DFT results

Ni2Si (dinickel silicide) in Pnma, #62, isolated [010] nanowire with a diameter of 1.05 nm, made, 30 atoms per unit cell, composition Ni20Si10, T = 300 K, transport along the wire axis by PBEsol on rescaled r2SCAN geometries (remark: not checked against measurements; functionals differ widely on its moments; its moments gain little, and may vanish with more k-points) → ballistic conductance 6.68 G₀, ballistic conductance per cross-sectional area 0.600 ×10¹⁵ S/m², ratio to the bulk's ballistic conductance per area 0.909, ratio to the bulk's conductivity (at the same constant relaxation time) 0.553
RhSi (rhodium silicide) in Pnma, #62, isolated [100] nanowire with a diameter of 0.79 nm, made, 20 atoms per unit cell, composition Rh10Si10, T = 300 K, transport along the wire axis by RPBE on rescaled r2SCAN geometries (remark: not checked against measurements; partly reconstructed from the ideal cut; gapped, so only thermal carriers conduct and the value is very unsure) → ballistic conductance 0.185 G₀, ballistic conductance per cross-sectional area 0.0284 ×10¹⁵ S/m², ratio to the bulk's ballistic conductance per area 0.246, ratio to the bulk's conductivity (at the same constant relaxation time) 0.169